Computed values

HfTi2Fe3IrRh2Ga3 in Cm was studied in MACE-MPA-0 (machine-learned potential), where its incompressibility equals 186 GPa.

hexagonal Ni2Sn3 in P63/mmc was studied in PET-OMat-S (machine-learned potential), where its incompressibility equals 94 GPa.

Within PET-MAD-S 1.6 (machine-learned potential), tetragonal ZrTiPdIn in P4mm is found to have an incompressibility of 100 GPa.

Within DFT (r2SCAN), La3CSb in Pm-3m is found to have an incompressibility of 67 GPa.

Within DFT (r2SCAN), orthorhombic Mg3HfTi2Pd6 in Cmmm is found to have an incompressibility of 104 GPa.

Within PET-OMAD-S (machine-learned potential), rhombohedral Cs5AuAsP in R3m is found to have an incompressibility of 18 GPa.

tetragonal ordered W2.5Mo0.5Ni in P-4m2 was studied in hybrid DFT (HSE06), where its incompressibility equals 298 GPa.

Cd2Zn2S3Se in R3m was studied in Stillinger-Weber (force field), where its incompressibility equals 71 GPa.

Zn3Al5 in R-3m was studied in BEEF-vdW, where its incompressibility equals 76 GPa.

Within DFT (r2SCAN), orthorhombic Pb2CdSe3 in Immm is found to have an incompressibility of 55 GPa.

Within PET-OMAD-S (machine-learned potential), Ca2Au4AgGa3 in P-4m2 is found to have an incompressibility of 81 GPa.

Within SevenNet-0 (machine-learned potential), monoclinic SbVO4 in P21/c (remark: not the ground state) is found to have an incompressibility of 178 GPa.

tetragonal Ba2LaRh in P4/nmm was studied in DFT-PBEsol, where its incompressibility equals 20 GPa.

AlGa7P4As4 in P-1 was studied in PET-OMat-S (machine-learned potential), where its incompressibility equals 72 GPa.

Within PET-MAD-S 1.6 (machine-learned potential), monoclinic CsRb2LaF6 in C2/m is found to have an incompressibility of 26 GPa.

Within PET-MAD-S 1.6 (machine-learned potential), tetragonal CaScPt2Al in I-4m2 is found to have an incompressibility of 93 GPa.

TiVRuSn in F-43m was studied in DFT-PBEsol, where its incompressibility equals 180 GPa.

orthorhombic IrGe4 in Ccce was studied in PET-MAD-S 1.6 (machine-learned potential) (remark: doubtful: it relaxed to a cell whose proportions differ from the given one's by over 8%), where its incompressibility equals 106 GPa.

Within PET-OMat-S (machine-learned potential), tetragonal HfZr2Ga2 in P4/mbm is found to have an incompressibility of 114 GPa.

Within PET-OMat-S (machine-learned potential), monoclinic CdPb5S6 in C2/m is found to have an incompressibility of 54 GPa.

Within DFT (r2SCAN), monoclinic HgMg2S2Se in Cm is found to have an incompressibility of 55 GPa.

orthorhombic Co3NiCu4 in Fmm2 was studied in PET-OMat-S (machine-learned potential), where its incompressibility equals 168 GPa.

Within PET-OMAD-S (machine-learned potential), orthorhombic Ta4ReMo2Ir in Pmmm is found to have an incompressibility of 249 GPa.

KLiZnTe2 in C2/m was studied in SevenNet-0 (machine-learned potential), where its incompressibility equals 20 GPa.